Simulation summary

| Formula | Symmetry | System | Functional | Result |
|---|---|---|---|---|
| tetragonal Al₅N₄As | I4̄ | - | GGA-PBEsol | heat of formation -1.06 eV/atom |
| rhombohedral zinc silicon nitride | R3m | biaxially strained by +1.5% in the (0001) plane, cell otherwise fixed | PBE0@PBE | theoretical E_gap 2.57 eV |
| BaMg2P2 | P-3m1 | - | HSE | theoretical E_gap 1.78 eV |
| Hf3Co3Ge2Si | P-6 | on the lattice of Ti3Co3Ge2Si | revPBE | N(EF) 0.674 states/eV per atom |